| Compound | Symmetry | System | Theory | Remark | Result |
|---|---|---|---|---|---|
| bare rutile GeO2(110) | - | ordered monolayer of the phosphonic acid C12H27O3P (R-PO(OH)2 → RPO3H* + H*, R = dodecyl, H* on a surface anion), 3.74 molecules per nm², 2 per cell | optB88-vdW on rev-vdW-DF2 geometries | this kind of calculation missed its lab check; sensitive to the slab's thickness; such changes were mostly too negative | change in work function on coating (the step in the vacuum level, with no band bending) -2.05 eV |
| W at the Σ7 (321)[-111] symmetric tilt grain boundary in fcc Cu | - | substituting for Cu, 4.18 solute atoms per nm² | PBEsol + Landauer transport | the same calculation in r2SCAN missed its lab check on pure metals' clean boundaries; may not be converged | specific resistance added to the clean boundary's 0.764 fΩ m²; specific resistance 0.920 fΩ m²; mean electron reflection probability 51.3 %; Landauer conductance per area 0.5580 ×10¹⁵ S/m² |
| bare Al(111) | - | ordered monolayer of the thiol C11H24S (R-SH → RS* + ½ H2, R = undecyl), 4.15 molecules per nm², 2 per cell | r2SCAN+rVV10 on rev-vdW-DF2 geometries | not checked against measurements | work function of the uncoated surface 4.15 eV |
| t-Hf₀.₅Zr₀.₅O₂ (110) slab in vacuum (P42/nmc, 6 cation layers) | - | alternating Hf/Zr planes, coverage of 1 O_ads (peroxo) per 26 Å² per side, indexed to a 3.6 × 3.6 × 5.2 Å cell | r2SCAN+rVV10 | not checked against measurements; it may have no barrier to the lower form; only metastable | energy above the lowest structure found for this film 134 meV per cation |
| VC | Fm-3m, No. 225 | tensile loading in the [111] direction, uniaxial stress state | DFT (r2SCAN) | run without spin, though a magnetic state lies lower at the highest stress; past the first instability in r2SCAN | distance between the V-C neighbours that the load stretches most (at 10% tensile strain) 2.118 Å; distance between the V-C neighbours that the load stretches most (at 12.5% tensile strain) 2.131 Å; distance between the V-C neighbours that the load stretches most (at 15% tensile strain) 2.145 Å; distance between the V-C neighbours that the load stretches most (at 17.5% tensile strain) 2.159 Å; distance between the V-C neighbours that the load stretches most (at 20% tensile strain) 2.172 Å; distance between the V-C neighbours that the load stretches most (at 22.5% tensile strain) 2.184 Å |
| (2×1)-reconstructed Si(100) surface with each dimer capped by one OH and one H and all OH on the same side of the row | - | band of the Si-O stretch of OH bonded to Si (3 modes per cell) at the reacting site before the step O-H* + HfCl4 → O-HfCl3* + HCl, A_cell = 1.2 nm² | DFT (PBEsol) | not checked against measurements | infrared intensity (per cell, field normal to the surface) 190 km/mol |
| CoSi | P2₁3, No. 198 | unsupported (100) film with a thickness of 3.07 nm, made, 56-atomic-layer slab, Co/Si termination on both sides, each cut 1.32 Å above the adjacent Co/Si layer | RPBE on rescaled r2SCAN geometries | not checked against measurements | excess energy over the bulk crystal (0 K) 0.103 eV/atom; excess energy per nominal surface area (0 K) 2.33 J/m² |
| amorphous In-Zn oxide (In:Zn = 1:5) | - | O atom (neighbours Zn at 1.91 Å (which has 4 O), Zn at 1.92 Å (4 O), Zn at 2.12 Å (5 O), Zn at 2.14 Å (4 O); 2.78 Å from the defect) at an O vacancy with one H 2.1 Å away (charge 0; as H on metal; the missing O was bonded to 4 Zn; the metals nearest to the vacant site are Zn at 1.9 Å, Zn at 2.0 Å, Zn at 2.1 Å, Zn at 2.4 Å and Zn at 2.7 Å) | LAK on r2SCAN geometries | not checked against measurements; a learned potential made the glass; it may ionize in a larger cell; this form is never the stable one in HSE06 | isotropic ¹⁷O hyperfine coupling -67.7 MHz; principal ¹⁷O hyperfine value (smallest in size) -58.5 MHz; principal ¹⁷O hyperfine value (middle in size) -58.6 MHz; principal ¹⁷O hyperfine value (largest in size) -86.0 MHz |
| amorphous In-Ga oxide (In:Ga = 2:1) | - | O atom (bonded to 2 In and 1 Ga; to 2 In and 2 Ga without the defect; 1.67 Å from the defect) at interstitial H (charge -1; as a hydroxyl; nearest metals Ga at 2.4 Å, In at 2.5 Å, In at 2.6 Å, In at 2.6 Å and In at 2.9 Å) | DFT (r2SCAN) | not checked against measurements; a learned potential made the glass; it may ionize in a larger cell; metals trap two of the electrons, and in HSE06 such forms are almost never as stable as charge +1; without the cell's charged background, about 0.2 eV higher per unit of positive charge; with the core hole its sign may differ | initial-state O 1s binding-energy shift (relative to its element's mean in the defect-free film) 0.30 eV; initial-state O 1s binding-energy shift (relative to the same atom without the defect) 0.03 eV |
| reaction NiCp(NO)(g) + 2 SiH3N(CH3)2(g) → NiSi2(s) + 2 CH3NCH2(g) + 3/2 C2H2(g) + HCN(g) + CO(g) + 9/2 H2(g) | - | - | CCSD(T) with measured sublimation enthalpies and rev-vdW-DF2's formation energy of the solid | - | reaction enthalpy at 298 K 3.36 eV |
| hydroxylated α-cristobalite SiO₂(101) (single silanols, 4.9 OH/nm²) | - | band of the bend of OH bonded to Si (mixed with the Si-O stretch of OH bonded to Si; motion of the slab's own bonds; the lower in wavenumber of 2 such; one mode per cell) at the reacting site before the step Hf-O-H* + ZnEt2 → Hf-O-ZnEt* + C2H6 (earlier: HfCl4 binds at O-H and loses Cl as HCl, then H2O replaces the grafted group's Cl with OH, releasing HCl (three times)), A_cell = 1.6 nm² | rev-vdW-DF2 | not checked against measurements | infrared intensity (per cell, field normal to the surface) 67 km/mol |
| 4H-SiC | - | silicon-site magnesium neighboring silicon-site aluminum, lowest formation energy configuration for each q | DD-r2SCAN | the spin is unsure; not checked against measurements | relaxation volume (charge -1, Fermi level at the valence band top) 11.3 Å³; relaxation volume (charge -1, Fermi level at the conduction band bottom) 10.8 Å³; slope of the formation energy with tensile biaxial strain in the (001) plane (charge -1, Fermi level at the valence band top) -305 meV/%; slope of the formation energy with tensile strain under uniaxial stress along [100] (charge -1, Fermi level at the valence band top, minimum over orientations) -157 meV/%; slope of the formation energy with tensile strain under uniaxial stress along [100] (charge -1, Fermi level at the valence band top, maximum over orientations) -104 meV/% |
| amorphous In-Ga-Zn oxide (In:Ga:Zn = 1:2:1) | - | O atom (bonded to 3 In and 1 Ga; 3.85 Å from the defect) at an O vacancy (charge 0; the missing O was bonded to 1 In and 2 Zn; nearest metals Zn at 1.6 Å, In at 1.6 Å, Zn at 1.9 Å, Ga at 3.4 Å and Ga at 3.6 Å) | DFT (r2SCAN) | not checked against measurements; a learned potential made the glass; with the core hole its sign may differ | initial-state O 1s binding-energy shift (relative to its element's mean in the defect-free film) 0.05 eV; initial-state O 1s binding-energy shift (relative to the same atom without the defect) -0.18 eV |
| gaseous V(tBu)Cl3 | - | name: (tert-butyl)trichlorovanadium | G0W0@ωB97X-D3(BJ)//ωB97X-D3(BJ) | not checked against measurements | binding energy of occupied level 13 (counted from the highest, with levels of like energy grouped) 13.3 eV; binding energy of occupied level 14 (counted from the highest, with levels of like energy grouped) 13.4 eV; binding energy of occupied level 15 (counted from the highest, with levels of like energy grouped) 14.1 eV; binding energy of occupied level 16 (counted from the highest, with levels of like energy grouped) 14.6 eV; binding energy of occupied level 17 (counted from the highest, with levels of like energy grouped) 15.1 eV; binding energy of occupied level 18 (counted from the highest, with levels of like energy grouped) 16.2 eV |
| formation of PtH(CH₂CHCH₂)₂(GeH₃) from Pt(CH₂CHCH₂)₂ and GeH₄ by gas-phase oxidative addition | - | - | PBE0-D3(BJ)//ωB97X-D3(BJ) | the same calculation in ωB97M-V missed its lab check on activation energies | activation enthalpy at 298 K (from separated reactants, singlet path) 26.5 kJ/mol |
| shorted W(110)/w-Al₀.₆₇Sc₀.₃₃N(0001)/Al(111) stack, listed bottom/film/top | - | 8 cation planes thick, ordered alloy with zigzag chains of the rarer cation, bcc W and fcc Al strained to fit the film, abrupt single-domain model, polarized toward the top interface, at the interface that the polarization points away from | r2SCAN+rVV10 | not checked against measurements | areal density of contacts from the film's Sc to the electrode's W 15.7 per nm²; shortest length of contacts from the film's Sc to the electrode's W 2.70 Å; mean length of contacts from the film's Sc to the electrode's W 3.30 Å |
| α-GaN | - | gallium-site manganese neighboring gallium-site cadmium, charge +1, spin 1, about Cs symmetry, nucleus: Ga with 4 N at 1.92 to 2.01 Å, 3.22 Å from the atom with the most spin, mean of 2 alike | hybrid DFT (HSE06) | the isotropic part lacks core polarization | isotropic ⁶⁹Ga hyperfine coupling a 27.8 MHz; axial ⁶⁹Ga hyperfine coupling b (A∥ = a + 2b) 1.93 MHz |
| amorphous ZrSiO4 | - | one N2 molecule, at one cell's bottleneck, in a ring of 3 Zr, 4 Si and 7 O atoms, centred 1.59 Å from the nearest atom of the undisturbed glass, closest contact N to O 2.41 Å, at the transition state | r2SCAN+rVV10 | a learned potential made the glass | Bader charge of the molecule -0.04 e; bond length in the molecule 1.112 Å; largest displacement of an atom of the glass 0.88 Å; strain energy of the glass 1.39 eV |
| elementary step RuCl₄(ads) → RuCl₃(ads) + Cl(ads) on CsCl-structured RuSi(110) terminated by both Ru and Si, at N(CH₃)₂ precoverage of 4.1 nm⁻² | - | lateral cell area: 0.97 nm² | rev-vdW-DF2 | the saddle has no imaginary mode on a rigid slab; the surface itself rearranges; the layer rearranges into a higher form than its reference, and a lower one may exist | Ru-Cl distance in the transition state (breaking bond) 3.09 Å; net Bader charge on the adsorbate in the transition state -1.31 e; zero-point correction to the forward barrier -0.03 eV |
| cubic InP | F-43m, No. 216 | missing phosphorus atom neighboring phosphorus-site carbon, charge +2, Cs symmetry, local vibrational mode: the 2nd highest of 3 | DFT (r2SCAN) | - | isotope shift of the harmonic wavenumber (¹³C in place of ¹²C at the defect's C) -20.1 cm-1 |
| NbB₂ | P6/mmm, No. 191 | interstitial chlorine (Clᵢ) diffusion, along the fastest direction [001], p(Cl₂) = 1 bar, assuming a dilute solution and no compound formation | PBEsol + harmonic transition-state theory on rescaled r2SCAN geometries and vibrations | not checked against measurements; the real crystal is probably full of vacancies, unlike this ideal one; the small cell strains the interstitial, raising its energy; the small cell strains the saddle, raising its energy | log10 of the permeability in atoms/(m s) (100 °C) -142.8; log10 of the permeability in atoms/(m s) (400 °C) -71.6; log10 of the permeability in atoms/(m s) (800 °C) -38.5 |
| bare diamond(100), with symmetric dimers (2×1) | - | Cl atom (bonded to Hf; Cl-Hf 2.31 Å; one of 2 alike) of intact adsorbed HfCl4, adsorption density 0.99 nm⁻² | r2SCAN ΔSCF on r2SCAN+rVV10 geometries | not checked against measurements; a lower magnetic state wasn't used | core-level Cl 2p3/2 binding-energy shift (relative to Cl bonded to Hf in gaseous HfCl4) -1.44 eV; initial-state part of the Cl 2p3/2 shift (relative to Cl bonded to Hf in gaseous HfCl4) -0.03 eV; final-state (screening) part of the Cl 2p3/2 shift (relative to Cl bonded to Hf in gaseous HfCl4) -1.41 eV |
| amorphous InGaZnO4 | - | 19 O atoms (those within 4 Å of the defect) at an O vacancy with one H 4.1 Å away (charge -1; as H on metal; the missing O was bonded to 2 Ga and 1 Zn; the metals nearest to the vacant site are In at 2.0 Å, In at 2.1 Å, In at 2.4 Å, Ga at 2.8 Å and Ga at 3.5 Å) | DFT (r2SCAN) | not checked against measurements; a learned potential made the glass; it may ionize in a larger cell; metals trap two of the electrons, and in HSE06 such forms are almost never as stable as charge +1; without the cell's charged background, about 0.2 eV higher per unit of positive charge | mean initial-state O 1s binding-energy shift (relative to the same atoms without the defect) -0.23 eV |
| InAl3P4 | P-43m | Ce on In's site, an ordered alloy | hybrid DFT (HSE06) | a charge may not be stable; not checked against measurements | highest stable charge 1 e; lowest stable charge 0.00 e |
| interfacial diffusion of C at the Cu(111)/Mo(110) coincidence interface | - | surface cell ratio 10:8, misorientation 5.3°, Mo strain ε1 = 0.3%, ε2 = -1.7% | DFT (PBEsol) | the same calculation in r2SCAN missed its lab check; an idealized interface | activation energy including any defect formation (along [-101]) 1.14 eV; activation energy including any defect formation (along [1-21]) 1.46 eV; activation energy in the easiest direction minus the bulk's -0.06 eV; activation energy in the easiest direction minus the bulk's, plus the segregation energy -2.03 eV |
| amorphous In-Ga-Zn oxide (In:Ga:Zn = 5:1:6) | - | metal with a share of the trapped electrons at an O vacancy holding one H (charge -1; with two electrons trapped on metals) | HSE06 ΔSCF on r2SCAN geometries | not checked against measurements; a learned potential made the glass; most sites may ionize in a larger cell; most sites are probably less stable than at charge +1 | scatter (1σ) of the core-level Ga 2p binding-energy shift (over 5 sites where that is Ga) 0.31 eV; scatter (1σ) of the core-level Zn 2p binding-energy shift (over 11 sites where that is Zn) 0.23 eV |
| single Ti adatom on Ru(0001) with both in-plane lattice constants reduced by 1.5% | - | - | transition-state theory on RPBE with r2SCAN+rVV10's prefactor | not checked against measurements | rate per path of hopping in the easiest direction (25 °C) 4.3e+06 s⁻¹; rate per path of hopping in the easiest direction (100 °C) 6.6e+07 s⁻¹; rate per path of hopping in the easiest direction (250 °C) 1.5e+09 s⁻¹; rate per path of hopping in the easiest direction (400 °C) 8.4e+09 s⁻¹ |
| SnSSe (S-Sn-Se from the bottom) on HfSe₂ bilayer in AbC AbC stacking | - | sites labeled bottom to top, uppercase for anions and lowercase for cations, strained to the same lattice parameter | rev-vdW-DF2 | not checked against measurements; sensitive to the choice of valence shells | interlayer spacing between the facing atomic planes 2.917 Å |
| Er:ZrO₂ in the antipolar Pbca phase, 6.25 cation% Er, with compensating V_O on 1.56% of O sites | - | in-plane lattice fixed to the polar phase's (001) plane at 0% biaxial strain, most stable orientation of this phase, one Zr₃₀Er₂O₆₃ special quasirandom structure | DFT (LDA) | not checked against measurements | energy relative to the polar Pca21 film -7.8 meV per formula unit |
| Sr:Hf₀.₅Zr₀.₅O₂ in the antipolar Pbca phase, 3.12 cation% Sr, with compensating V_O on 1.56% of O sites | - | in-plane lattice fixed to the polar phase's (111) plane at +1% biaxial strain, most stable orientation of this phase, one Zr₁₆Hf₁₅SrO₆₃ special quasirandom structure | r2SCAN+rVV10 | not checked against measurements | shortest edge of the pseudocubic cell 5.057 Å; middle edge of the pseudocubic cell 5.111 Å; longest edge of the pseudocubic cell 5.280 Å |
| bare monoclinic ZrO2(-111) | - | surface Zr atom (bonded to 6 O, and to N of the adsorbate; 1.4 Å below the adsorbate-free surface's top heavy atom; one of 2 alike) beside intact adsorbed benzotriazole, coverage 0.75 per nm² | HSE06 ΔSCF on r2SCAN+rVV10 geometries | its lab check passed, but had no case like this; its calibration, in a metal, may not carry over; less sure for a transition metal in a compound | core-level Zr 3d5/2 binding energy (from the vacuum level of the adsorbate-free surface, calibrated to one measured line) 186.84 eV |
| WSi₂ | I4/mmm, No. 139 | unsupported (110) film with a thickness of 1.14 nm, made, slab of 5 atomic layers, ordered F adlayer (5.6 atoms/nm²) on the top surface, 300 K, transport along [1-1-1] | RPBE on rescaled r2SCAN geometries | not checked against measurements; functionals differ widely on its moments | ballistic conductance per width 7.26 G₀/nm; ballistic conductance per cross-sectional area 0.491 ×10¹⁵ S/m²; ratio to the bulk's ballistic conductance per area 3.08; ratio to the bulk's conductivity (at the same constant relaxation time) 1.41; ratio to the clean film's ballistic conductance (along the same crystal direction) 1.16 |